Simulation summary

PET-OMat-S (machine-learned potential) predicts that Rh incorporated on the Hf sublattice (10-fold site) in Hf3Te2 (I4/mmm) (1 in every 15 substituted) (remark: doubtful: it includes the strain energy of another functional's geometry) has a substitution energy of 0.05 eV.
MACE-MPA-0 (machine-learned potential) gives Co incorporated on the In sublattice in phi-AgIn2 (1 in every 16 substituted) a substitution energy of 1.14 eV.
DFT-r2SCAN gives As substituting for S in PdPt3S4 (P42/m) (1 in 16) a substitution energy of 1.13 eV.
DFT (LDA) predicts that As incorporated on the Si sublattice (next to 6 Co, 1 Fe and 6 Si) in FeCo3Si4 (R3) (1 in every 16 substituted) (remark: doubtful: it includes the strain energy of another functional's geometry) has a substitution energy of 1.35 eV.
DFT-r2SCAN predicts that Ga incorporated on the Ni sublattice in D011 NiAl3 (1 in every 8 substituted) has a substitution energy of 2.36 eV.
DFT-r2SCAN gives vanadium incorporated on the Ta sublattice in Ca2Ta2O7 (C2/m) (1 in every 6 substituted) a substitution energy of 1.61 eV.
DFT-r2SCAN predicts that O substituting for C (site 4 of 5) in W2Mo2CrC5 (Amm2) (1 in 25) has a substitution energy of -2.19 eV.
DFT (LDA) predicts that B incorporated on the O sublattice in MgO2 (Pa-3) (1 in every 32 substituted) (remark: doubtful: it includes the strain energy of another functional's geometry) has a substitution energy of 3.99 eV.
DFT-PBEsol predicts that H incorporated on the O sublattice (6-fold site) in SrCu2O3 (Cmmm) (1 in every 18 substituted) has a substitution energy of 2.55 eV.
DFT-r2SCAN gives Sn incorporated on the In sublattice in Zr5InPb3 (P6_3/mcm) (1 in every 4 substituted) a substitution energy of -0.46 eV.
DFT-HSE06 gives Ga substituting for Sn in Cu2CdSnS2Se2 (Fmm2) (1 in 4) a substitution energy of -0.13 eV.
N12 gives Au incorporated on the Pd sublattice in BaPd2P (I4_1/amd) (1 in every 16 substituted) (remark: doubtful: it includes the strain energy of another functional's geometry) a substitution energy of 0.14 eV.
MACE-MPA-0 (machine-learned potential) predicts that Au substituting for Cu in CuAl5 (P-3m1) (1 in 4) has a substitution energy of -0.41 eV.
SevenNet-l3i5 (machine-learned potential) predicts that As incorporated on the Si sublattice in CeMo2CSi2 (P4/mmm) (1 in every 8 substituted) has a substitution energy of -0.23 eV.
DFT-PBEsol predicts that Co incorporated on the Ni sublattice in PdNi2S4 (I4_1/amd) (1 in every 8 substituted) has a substitution energy of -0.52 eV.
DFT (LDA) gives W incorporated on the Ge sublattice in Bi2Ge3O9 (P6_3/m) (1 in every 6 substituted) (remark: doubtful: it includes the strain energy of another functional's geometry) a substitution energy of -0.07 eV.